compound	symmetry	case	theory	remark	substitution energy [eV]
Ti4InGeN2	P-6m2	substitutional O on the N site (ON), 1 out of 8	r²SCAN+rVV10	-	-0.91
Y2Cr2C3	C2/m	B substituting for C (3-fold site), 1 in 12	AM05	doubtful: it includes the strain energy of another functional's geometry	0.36
SrNbNO2	Ima2	As substituting for N, 1 in 6	r2SCAN	-	3.44
CaGeO3 wollastonite	P-1	substitutional Sn on the Ge site (SnGe) (site 2 of 3), 1 out of 6	r2SCAN	-	1.51
ordered NbWS3.5Te0.5	P3m1	substitutional Ta on the W site (TaW) (site 2 of 2), 1 out of 6	MS0	doubtful: it includes the strain energy of another functional's geometry	-1.15
YZr2Zn9	C2/m	substitutional Hf on the Zr site (HfZr), 1 out of 6	r2SCAN	-	0.27
Au4Zn3In	Pmma	substitutional Cd on the In site (CdIn), 1 out of 4	r2SCAN	doubtful: it includes the strain energy of another functional's geometry	-0.22
D019 Ti3In	P6_3/mmc	substitutional Bi on the In site (BiIn), 1 out of 6	PBEsol	-	-0.04